First-principles data

[HISS] C interstitial near the SiO2/4H-SiC(1-100) interface, a-SiO2, distance to interface 1 = 5.7 Å, q = +2: bonds to 1 O + 1 Si, q = -2: bonds to 1 O + 2 Si (remark: one site in one model; includes a wider rearrangement of the stack; its depth differs with its charge; the same calculation in HSE06 missed its lab check): effective correlation energy U (charge +1) = 0.21 eV